Computed values

Within r2SCAN+rVV10, Ag$_{16}$CuIn$_{15}$Te$_{24}$Se$_{8}$ (space group P1) is found to have an elastic shear modulus of 11 GPa and a Young's modulus E of 31 GPa.

CsCl-type LaZn (space group Pm$\bar{3}$m) was studied in r2SCAN meta-GGA, where its elastic shear modulus equals 27 GPa and its Young's modulus E equals 69 GPa.

Within r2SCAN meta-GGA, IrIn (space group C2/m) is found to have an elastic shear modulus of 63 GPa and a Young's modulus E of 169 GPa.

Within r2SCAN meta-GGA, Pb$_{2}$Lu$_{2}$O$_{7}$ (space group Fd$\bar{3}$m) is found to have an elastic shear modulus of 81 GPa and a Young's modulus E of 208 GPa.

Within r2SCAN meta-GGA, DyNiGa$_{5}$ (space group P4/mmm) is found to have an elastic shear modulus of 49 GPa and a Young's modulus E of 124 GPa.

AgScSeS (space group R3m) was studied in r2SCAN+rVV10, where its elastic shear modulus equals 18 GPa and its Young's modulus E equals 50 GPa.

Nb$_{3}$SeS$_{3}$ (space group P6$_{3}$/m) was studied in r2SCAN+rVV10, where its elastic shear modulus equals 51 GPa and its Young's modulus E equals 129 GPa.

Mg$_{2}$O(SO$_{4}$) (space group C2/m) was studied in r2SCAN+rVV10, where its elastic shear modulus equals 37 GPa and its Young's modulus E equals 92 GPa.

Within r2SCAN+rVV10, titanium diphosphide (space group Pnma) is found to have an elastic shear modulus of 99 GPa and a Young's modulus E of 241 GPa.

Within r2SCAN meta-GGA, FePd$_{2}$Au (space group P4/mmm) is found to have an elastic shear modulus of 66 GPa and a Young's modulus E of 177 GPa.

Within r2SCAN meta-GGA, Hf$_{2}$CuGa$_{3}$ (space group Cm) is found to have an elastic shear modulus of 72 GPa and a Young's modulus E of 184 GPa.

ScGa (space group Pm$\bar{3}$m) was studied in r2SCAN meta-GGA, where its elastic shear modulus equals 36 GPa and its Young's modulus E equals 94 GPa.

Within r2SCAN+rVV10, Pm2MgSe4 (space group Fd-3m) is found to have an elastic shear modulus of 19 GPa and a Young's modulus E of 51 GPa.

hexagonal GeSb4Te7 (space group P-3m1) was studied in r2SCAN+D4, where its elastic shear modulus equals 21 GPa and its Young's modulus E equals 52 GPa.

Ti$_{3}$W (space group P2$_{1}$/m) was studied in r2SCAN meta-GGA, where its elastic shear modulus equals 47 GPa and its Young's modulus E equals 127 GPa.

In$_{7}$AlP$_{8}$ (space group F$\bar{4}$3m) was studied in r2SCAN+rVV10, where its elastic shear modulus equals 35 GPa and its Young's modulus E equals 92 GPa.

Fe$_{5}$Ni$_{4}$ (space group I4/mmm) was studied in r2SCAN meta-GGA, where its elastic shear modulus equals 63 GPa and its Young's modulus E equals 171 GPa.

Within r2SCAN meta-GGA, SrPt$_{5}$Si$_{12}$ (space group C2/m) is found to have an elastic shear modulus of 69 GPa and a Young's modulus E of 177 GPa.

pyrochlore samarium dititanate was studied in r2SCAN meta-GGA, where its elastic shear modulus equals 107 GPa and its Young's modulus E equals 274 GPa.

Sc$_{3}$Te$_{2}$Se (space group C2/m) was studied in r2SCAN+rVV10, where its elastic shear modulus equals 39 GPa and its Young's modulus E equals 100 GPa.

Within r2SCAN meta-GGA, Mn$_{2}$FeSn (space group Imm2) is found to have an elastic shear modulus of 44 GPa and a Young's modulus E of 115 GPa.

TaVW (space group P4/nmm) was studied in r2SCAN meta-GGA, where its elastic shear modulus equals 50 GPa and its Young's modulus E equals 139 GPa.

Ga$_{2}$TeSe$_{2}$ (space group I4$_{1}$md) was studied in r2SCAN+rVV10, where its elastic shear modulus equals 20 GPa and its Young's modulus E equals 48 GPa.

Within r2SCAN meta-GGA, SrAlGeH (space group P3m1) is found to have an elastic shear modulus of 44 GPa and a Young's modulus E of 103 GPa.